Simulation summary

1. Ga2 Mg1 Se3 Te1 (P1): DD-r2SCANH+SOC calculated electronic band gap 2.91 eV